First-principles data

amorphous Si3N4, interstitial Ru by DFT-HSE06 (remark: this method failed its lab check in oxides; a learned potential made the glass) -> σ of ε(+2/+1) − E<sub>VBM</sub> over sites 0.35 eV, σ of ε(+1/0) − E<sub>VBM</sub> over sites 0.40 eV
glassy Zr–O (33.3 at.% Zr and 66.7 at.% O), As<sub>O</sub> by DFT-HSE06 (remark: this method failed its lab check; a learned potential made the glass) -> σ of ε(+1/0) − E<sub>VBM</sub> over sites 0.49 eV, σ of ε(0/-1) − E<sub>VBM</sub> over sites 0.68 eV, σ of ε(+1/-1) − E<sub>VBM</sub> over sites 0.57 eV
amorphous InGaZnO4, Pt on In's site by DFT-HSE06 (remark: this method failed its lab check; a learned potential made the glass; often metastable) -> σ of ε(-1/-2) − E<sub>VBM</sub> over sites 0.32 eV, σ of ε(-1/-3) − E<sub>VBM</sub> over sites 0.44 eV
glassy Y–O (40 at.% Y and 60 at.% O), B<sub>i</sub> by DFT-HSE06 (remark: this method failed its lab check; a learned potential made the glass; the carrier often lies away from the defect) -> σ of ε(+3/+2) − E<sub>VBM</sub> over sites 0.35 eV, σ of ε(+2/+1) − E<sub>VBM</sub> over sites 0.67 eV
amorphous GeO2, interstitial Cl by DFT-HSE06 (remark: this method failed its lab check; a learned potential made the glass) -> σ of ε(+1/0) − E<sub>VBM</sub> over sites 0.52 eV, σ of ε(0/-1) − E<sub>VBM</sub> over sites 0.34 eV, σ of ε(+1/-1) − E<sub>VBM</sub> over sites 0.38 eV
glassy W–O (25 at.% W and 75 at.% O), Nb<sub>W</sub> by DFT-HSE06 (remark: this method failed its lab check; a learned potential made the glass; the carrier often lies away from the defect) -> σ of ε(-1/-2) − E<sub>VBM</sub> over sites 0.22 eV, σ of ε(-2/-3) − E<sub>VBM</sub> over sites 0.14 eV, σ of ε(-1/-3) − E<sub>VBM</sub> over sites 0.17 eV
amorphous Al2SiO5, interstitial K by DFT-HSE06 (remark: this method failed its lab check; a learned potential made the glass; HSE06 spreads holes too much in silica; the carrier often lies away from the defect) -> σ of ε(+1/0) − E<sub>VBM</sub> over sites 0.07 eV
glassy Al–N (50 at.% Al and 50 at.% N), Zr<sub>Al</sub> by DFT-HSE06 (remark: this method failed its lab check in oxides; a learned potential made the glass) -> σ of ε(+1/0) − E<sub>VBM</sub> over sites 0.22 eV, σ of ε(0/-1) − E<sub>VBM</sub> over sites 0.46 eV
glassy Si–N–O (40 at.% Si, 40 at.% N and 20 at.% O), P<sub>Si</sub> by DFT-HSE06 (remark: this method failed its lab check in oxides; a learned potential made the glass) -> σ of ε(+1/0) − E<sub>VBM</sub> over sites 0.65 eV, σ of ε(0/-1) − E<sub>VBM</sub> over sites 0.65 eV, σ of ε(+1/-1) − E<sub>VBM</sub> over sites 0.48 eV
amorphous SiO2, F on O's site by DFT-HSE06 (remark: this method failed its lab check; a learned potential made the glass; HSE06 spreads holes too much in silica) -> σ of ε(+1/0) − E<sub>VBM</sub> over sites 0.24 eV, σ of ε(0/-1) − E<sub>VBM</sub> over sites 0.46 eV, σ of ε(+1/-1) − E<sub>VBM</sub> over sites 0.12 eV
glassy Zn–Sn–O (20 at.% Zn, 20 at.% Sn and 60 at.% O), F<sub>i</sub> by DFT-HSE06 (remark: this method failed its lab check; a learned potential made the glass; the carrier often lies away from the defect) -> σ of ε(0/-1) − E<sub>VBM</sub> over sites 0.16 eV
amorphous Al2O3, interstitial Ag by DFT-HSE06 (remark: this method failed its lab check; a learned potential made the glass; often metastable) -> σ of ε(+3/+2) − E<sub>VBM</sub> over sites 0.32 eV
glassy Ti–O (33.3 at.% Ti and 66.7 at.% O), electrons trapped by the film itself by DFT-HSE06 (remark: this method failed its lab check; a learned potential made the glass; often metastable) -> σ of ε(-1/-2) − E<sub>VBM</sub> over sites 0.23 eV
amorphous HfAl2O5, Sn on Hf's site by DFT-HSE06 (remark: this method failed its lab check; a learned potential made the glass) -> σ of ε(0/-1) − E<sub>VBM</sub> over sites 0.20 eV, σ of ε(-1/-2) − E<sub>VBM</sub> over sites 0.51 eV, σ of ε(0/-2) − E<sub>VBM</sub> over sites 0.25 eV
glassy La–Si–O (18.2 at.% La, 18.2 at.% Si and 63.6 at.% O), Ce<sub>La</sub> by DFT-HSE06 (remark: this method failed its lab check; a learned potential made the glass) -> σ of ε(+1/0) − E<sub>VBM</sub> over sites 0.47 eV
glassy Nb–O (28.6 at.% Nb and 71.4 at.% O), Ru<sub>Nb</sub> by DFT-HSE06 (remark: this method failed its lab check; a learned potential made the glass) -> σ of ε(+1/0) − E<sub>VBM</sub> over sites 0.33 eV, σ of ε(0/-1) − E<sub>VBM</sub> over sites 0.28 eV, σ of ε(-1/-2) − E<sub>VBM</sub> over sites 0.22 eV, σ of ε(-2/-3) − E<sub>VBM</sub> over sites 0.31 eV, σ of ε(0/-2) − E<sub>VBM</sub> over sites 0.20 eV